r²SCAN run on tetragonal Ru2CoNiAl4 [P4/mmm, tetragonal], P4/mmm order with 33% unlike pairs finished: calculated bandgap = 0.00 eV
HSE run on orthorhombic SrZn2O3 [Immm, orthorhombic] finished: calculated bandgap = 2.98 eV
HSE run on orthorhombic ordered Hf0.5Ti0.5In0.5Al0.25Ga0.25 [Pmm2, orthorhombic] finished: calculated bandgap = 0.00 eV
rVV10 run on C6I6 [P21/c], -2.25% biaxial strain in the (001) plane finished: calculated bandgap = 0.88 eV